## perovskite SrTiO3 with 1 Zr for Ti in 4 formula units, (111) film at 0% biaxial strain, space group P1, pseudocubic axes a ≤ b ≤ c
PBEsol on r²SCAN+rVV10 geometries results
remark: this method missed its lab check; for one orientation of the dopants
optical permittivity along a: 5.64
optical permittivity along b: 5.64
optical permittivity along c: 5.52

## amorphous In-Ga-Zn-O (In:Ga:Zn = 2:3:1), Ga atom (bonded to 4 O at 1.82 to 1.88 Å) (the lower in coupling of 2 such), defect-free, quenched sample 1
DFT-r2SCAN results
remark: such values missed their lab check; a learned potential made the glass
quadrupole coupling C_Q of ⁷¹Ga: -10.9 MHz
field-gradient asymmetry η: 0.34

## SiGe (F-43m) with In replacing 3.7% of the Ge atoms (8.7×10²⁰ cm⁻³), ordered alloy, periodic array of neutral dopants, at the undoped r2SCAN lattice, no spin-orbit coupling
TASK on r²SCAN geometries results
remark: not checked against measurements; the Fermi level is uncertain
Fermi level below the valence band edge: 0.360 eV
Fermi level below the conduction band edge: 1.285 eV

## ZnGaInO₄ [P2/m], O vacancy paired with Al replacing Ga (V_O–Al_Ga), with its cations ordered, on the O site with 1 Ga + 3 In neighbours at a mean 2.15 Å, net spin 1 μB at charge +1 and 0 μB at charge 0, in a metastable form at charge 0
DFT-r2SCAN results
remark: one charge is never the lowest (negative U); the pair isn't bound at some charges; one charge would lose its carrier to a band; such barriers missed their lab check, and real ones can be far lower
classical capture barrier from the configuration-coordinate curves (electron capture at charge +1): 0.22 eV
classical capture barrier from the configuration-coordinate curves (hole capture at charge 0): 0.31 eV

## the aqueous cleavage of the Si-N bond of SiH(OH)2-NHSiH3 (a cluster model of silicon nitride) by F⁻, 3 further explicit waters, etchant at 1 mol/L, associative path
ωB97M-V/C-PCM//B3LYP-D4 results
remark: this method missed its lab check
Gibbs energy of the reactant complex relative to the separated reactants (25 °C): 15.0 kJ/mol
Gibbs energy of the first transition state relative to the separated reactants (Si-F forms, 25 °C): 32.4 kJ/mol
Gibbs energy of the first intermediate relative to the separated reactants (adduct, 25 °C): 23.1 kJ/mol
Gibbs energy of the second transition state relative to the separated reactants (H transfer, 25 °C): 58.5 kJ/mol
Gibbs energy of the second intermediate relative to the separated reactants (adduct, 25 °C): 47.3 kJ/mol
Gibbs energy of the product complex relative to the separated reactants (25 °C): -2.8 kJ/mol

## NH₃ on clean Si(111)-(2×2) with adatoms and rest atoms, coverage 0.65 per nm², intact
HSE06-D3//r²SCAN+rVV10 results
remark: the same calculation in r2SCAN+rVV10 missed its lab check
adsorption energy (negative if bound): -0.97 eV

## pristine Cu(111) compared to a-SiO₂ with a surface OH density of 4.1 per nm², initial uptake of HfCl4 after the inhibitor diethyl sulfide (100 Pa; a layer with a one-molecule gap in each cell wherever it stays), precursor at 10 Pa
transition-state theory on optB88-vdW//r²SCAN+rVV10 (no better than guessing on published processes) results
remark: r2SCAN+rVV10 missed its lab check on sticking probabilities; first steps on ideal surfaces, not a film's selectivity; one patch of a glass that a learned potential made; the limits are for a further step that takes 1 s or no time; the slab has a lower form; this approach missed its lab check on selectivity; uptake on Cu(111) is rough
lower limit of log10 of the uptake rate on Cu(111) over that on SiO2 (150 °C): -8.1
lower limit of log10 of the uptake rate on Cu(111) over that on SiO2 (250 °C): -9.6
lower limit of log10 of the uptake rate on Cu(111) over that on SiO2 (350 °C): -10.5
upper limit of log10 of the uptake rate on Cu(111) over that on SiO2 (150 °C): 0.0
upper limit of log10 of the uptake rate on Cu(111) over that on SiO2 (250 °C): 0.0
upper limit of log10 of the uptake rate on Cu(111) over that on SiO2 (350 °C): 0.0

## interstitial H in amorphous In-Ga-Zn oxide (In:Ga:Zn = 1:1:2), 162-atom sample no. 6
DFT-HSE06 results
remark: a learned potential made the glass; not checked against measurements; the RPA puts such levels lower in energy
transition level below conduction band (+1/-1, between each charge's most stable site, counting only the hydride at -1): -0.78 eV
transition level below conduction band (+1/-1, between each charge's most stable site): -0.53 eV

## cubic Sc₂O₃ [Ia3̄], H interstitial (Hᵢ), charge +1, atom: Sc with 6 O at 2.01 to 2.43 Å, 3.4 Å from the defect
DFT-r2SCAN results
Bader charge of Sc (ground state): 2.07 e
change in the Bader charge of Sc (from the perfect crystal): 0.00 e

## H_i near the a-SiO₂/a-InGaZnO₄ interface, 0.9 Å into the amorphous InGaZnO4 from interface 1, bonded to 1 O at charge +1, bonded to 2 Ga at charge -1
DFT-HSE06 results
remark: one site in one model; one charge is only metastable; this method missed its lab check; includes rebonding
mass-weighted displacement ΔQ between the charge states (+1/-1): 20.0 amu^½ Å

## C [Fd3̄m], in biaxial tension in (111), equal strains in the plane, free along its normal
DFT-r2SCAN results
volume change (at 0.8% biaxial strain): 1.5 %
volume change (at 2% biaxial strain): 3.8 %
volume change (at 4% biaxial strain): 7.8 %
volume change (at 6% biaxial strain): 11.8 %
volume change (at 8% biaxial strain): 15.9 %
volume change (at 10% biaxial strain): 20.1 %

## adsorbate layer of NH₂ on RuAl(100) with Al termination, 1.07 nm² cell
r²SCAN+rVV10//rev-vdW-DF2 results
remark: not checked against measurements; the surface itself rearranges
mean formation energy per adsorbate (9.3 per nm², against NH3(g) and H2(g)): -0.81 eV
mean formation energy per adsorbate (11.2 per nm², against NH3(g) and H2(g)): -0.70 eV
mean formation energy per adsorbate (13.0 per nm², against NH3(g) and H2(g)): -0.42 eV
mean formation energy per adsorbate (14.0 per nm², against NH3(g) and H2(g)): -0.27 eV

## thermal ALD of Mo on Mo(110) from MoF5, then CH3CH2I, then H2, doses: 10 Pa for 2 s then 100 Pa for 10 s then 100 Pa for 10 s, with 5 s purges
a mean-field microkinetic model on r²SCAN+rVV10//rev-vdW-DF2 (worse than guessing on published processes) results
remark: this model missed its lab check; near this end, growth that counts as self-limited may still rise with the dose; near this end, a gap in growth may be false, as a full layer can jam in the model
lowest temperature of the ALD window (scanned from 50 to 400 °C): 300 °C

## Si-substituted perovskite SrTiO₃ (1 Si on Ti sites per 4 formula units), stress-free, space group P4/m, pseudocubic axes a ≤ b ≤ c, single domain at 0 K and fixed strain
DFT (LDA) results
remark: the same calculation in r2SCAN+rVV10 missed its lab check; omits the quantum motion that keeps real SrTiO3 non-polar
mean static permittivity: 84.7
static permittivity along a: 92.3
static permittivity along b: 92.3
static permittivity along c: 69.5

## TaC [Fm3̄m], Mo randomly substituted for Ta, 2.9 per 100 lattice sites, or 6% of the Ta sites, atoms at rest, averaged over directions
r²SCAN + Kubo-Greenwood on PBEsol geometries results
remark: not checked against measurements
residual resistivity: 14.4 μΩ cm
residual resistivity per defect concentration: 5.0 μΩ cm per % of sites

## InP, P-on-In antisite paired with O replacing P (P_In–O_P), in its lowest form at each charge
DFT-HSE06 results
transition level above the valence band top at a hydrostatic volume change of -1.5% (+3/+1): 0.099 eV
transition level above the valence band top at a hydrostatic volume change of +1.5% (+3/+1): 0.297 eV
transition level above the valence band top at -2% biaxial strain in the (001) plane in the most favourable orientation (+3/+1): 0.011 eV
transition level above the valence band top at +2% biaxial strain in the (001) plane in the most favourable orientation (+3/+1): 0.200 eV
transition level above the valence band top at -1% strain under uniaxial stress along [110] in the most favourable orientation (+3/+1): 0.094 eV
transition level above the valence band top at +1% strain under uniaxial stress along [110] in the most favourable orientation (+3/+1): 0.174 eV

## wurtzite-type Al₀.₆₇Sc₀.₃₃N with lanthanum substituted on 16.7% of the cation sites, (0001) film at -3% biaxial strain, one quasi-random Al24Sc16La8N48 cell
DFT-PBEsol results
remark: the same calculation in r2SCAN+rVV10 missed its lab check
electromechanical coupling kt²: 8.7 %

## (2×2)-O_hcp/Ru(0001) at θ_O = 0.25, surface Ru atom (bonded to H and 9 Ru; 1.2 Å below the adsorbate-free surface's top heavy atom) beside the adsorbed product of the step Hf(NMe2)4 → Hf(NMe2)3* + NMe2*, coverage 0.99 per nm²
r²SCAN on r²SCAN+rVV10 geometries results
remark: the product may have lower forms
Bader charge of Ru (ground state): 0.00 e
Bader charge of Ru (with the core hole, counting its charge): -0.28 e

## 4H-SiC, F replacing C (F_C), 4H polytype, charge +2, spin 1/2, on the quasi-cubic site of C, about Cs symmetry, nucleus: Si with 4 C at 1.88 to 1.92 Å, 2.9 Å from the atom with the most spin, mean of 2 alike
DD-PBE0 on HSE06 geometries results
remark: this charge is never the stable one
net spin on the atom (in its Voronoi cell): 0.010 electrons

## Pd₂YSi₂ [I4/mmm], (111) top surface, current in that plane and perpendicular to [1-10], single crystal with fully diffuse surfaces
r²SCAN + a Boltzmann size-effect model results
remark: not checked against measurements; its bulk resistivity comes from a calculation that missed its lab check
thin-film resistivity at 295 K (5 nm thick): 15.5 μΩ cm
thin-film resistivity at 295 K (10 nm thick): 12.6 μΩ cm
thin-film resistivity at 295 K (20 nm thick): 11.1 μΩ cm

## otherwise clean 2×1 surface of fully strained Si₀.₅Ge₀.₅(001) on Si, in-plane strain −2.0%, reaction SiCl2* → SiCl* + Cl* (decomposition of an adsorbed fragment; the group's Cl moves to a surface Ge atom that is bonded to its site) bridging neighbouring atoms of two dimers in one row (Si and Si), 2.36 nm² cell
rev-vdW-DF2//r²SCAN+rVV10 results
remark: not checked against measurements; one random arrangement of the alloy; the reference surface relaxed to a lower form
reaction energy: 0.22 eV

## amorphous SiO₂ with 4.1 × 10¹⁴ F atoms/cm², reaction F* + RuO4 → RuO4F* (bound by one of its O in the place of that F), 1.45 nm² cell
r²SCAN+rVV10 results
remark: not checked against measurements; one patch of a glass that a learned potential made; the product is barely a minimum; the slab has a lower form
reaction energy (from the separated reactants to the adsorbed products): 0.97 eV

## reaction Ir(acac)(CO)2(g) + 9/2 O2(g) → Ir(s) + 6 CO2(g) + CO(g) + 7/2 H2(g), acac: acetylacetonate
RPBE//rev-vdW-DF2 results
remark: this method missed its lab check, putting depositions too far uphill
electronic reaction energy: -16.79 eV
reaction free energy with each gas at 1 bar (200 °C): -20.23 eV
reaction free energy with each gas at 1 bar (300 °C): -20.81 eV
reaction free energy with each gas at 1 bar (400 °C): -21.41 eV

## gas-phase reaction Hf(CH3O)3Cp + cyclo[OSiH2OSiH2OSiH2] → Hf(OSiH2OSiH2OSiH2OCH3)(CH3O)2Cp, second reactant: a molecular model of a siloxane ring of three Si; surface modeled: silica
transition-state theory with Eckart tunneling on PW6B95-D3(BJ)//ωB97X-D3(BJ) results
remark: not checked against measurements; overstated, as the saddle lies below the reactants
log10 of the rate constant in cm³ molecule⁻¹ s⁻¹ (100 °C, high-pressure limit): -12.4
log10 of the rate constant in cm³ molecule⁻¹ s⁻¹ (200 °C, high-pressure limit): -13.3
log10 of the rate constant in cm³ molecule⁻¹ s⁻¹ (300 °C, high-pressure limit): -13.9
log10 of the rate constant in cm³ molecule⁻¹ s⁻¹ (400 °C, high-pressure limit): -14.3

## gas-phase DEA reaction RuH₂(PF₃)₃ + e⁻ → RuH(PF₃)₃ + H⁻
r²SCAN-D4//ωB97X-D3(BJ) results
remark: not checked against measurements
thermochemical threshold energy at 0 K: 2.34 eV

## (001)-oriented polar orthorhombic ZrO₂ (space group Pca2_1) between short-circuited (110)-oriented tungsten electrodes, 8 cation planes thick, bcc W strained to fit the film, abrupt single-domain model, polarization counted from cubic fluorite, at the interface that the polarization points away from
r²SCAN+rVV10 results
remark: not checked against measurements
areal density of contacts from the film's O to the electrode's W: 17.5 per nm²
shortest length of contacts from the film's O to the electrode's W: 2.04 Å
mean length of contacts from the film's O to the electrode's W: 2.15 Å
areal density of contacts from the film's Zr to the electrode's W: 28.8 per nm²
shortest length of contacts from the film's Zr to the electrode's W: 2.99 Å
mean length of contacts from the film's Zr to the electrode's W: 3.46 Å

## cristobalite-like GeSe₂ [I4̄2d], vanadium replacing Ge
G0W0@r²SCAN + r²SCAN+rVV10 relaxation energies results
remark: less sure for a partly filled d or f shell; not converged with the cell's size; not checked against measurements
transition level above valence band (+1/0): 0.66 eV

## layer of N adatoms on the (100) surface of HfN with mixed Hf-N termination, 1.03 nm² cell
RPBE//rev-vdW-DF2 results
remark: not checked against measurements; the surface itself rearranges; the program warned about an electronic state; may be far too high, as forms that rebuild the surface were set aside
mean formation energy per adsorbate (5.8 per nm², against N2(g)): 0.68 eV
mean formation energy per adsorbate (7.8 per nm², against N2(g)): 0.79 eV
mean formation energy per adsorbate (9.7 per nm², against N2(g)): 0.83 eV

## anion-substituted WZ Al₀.₇₅Sc₀.₂₅N ([As] = 8.33% of anions), stress-free, one quasi-random Al36Sc12N44As4 cell
DFT (LDA) results
longitudinal sound speed along c at open circuit: 8.70 km/s

## polar orthorhombic HfO₂ (space group Pca2₁), (011) film at -2% biaxial strain, single domain, axis 1 the long one and 3 along the polarization as counted from fluorite
r²SCAN+rVV10 results
remark: not checked against measurements
elastic constant C11: 473 GPa
elastic constant C22: 452 GPa
elastic constant C33: 423 GPa
elastic constant C23: 151 GPa
elastic constant C13: 148 GPa
elastic constant C12: 193 GPa

## gaseous Ti(SH)2, name: bis(sulfanyl)titanium
B2GP-PLYP-D3(BJ)//ωB97X-D3(BJ) results
remark: the singlet is spin-contaminated, so the true gap is probably about twice this
electronic energy of the singlet relative to the triplet: 0.42 eV

## the gas-phase ligand exchange Ru(CH3)Cp(CO)2 + SiH2Cl2 → RuCpCl(CO)2 + SiH2ClCH3
PBE0-D3(BJ)//ωB97X-D3(BJ) results
remark: not checked against measurements; part of the path wasn't followed, so the barrier may be higher
activation enthalpy at 298 K (from separated reactants, singlet path): 131.8 kJ/mol